formula, method, smallest distance between two Rh atoms [Å]
the Σ37 (750)[001] symmetric tilt grain boundary in fcc Rh, r2SCAN, 2.39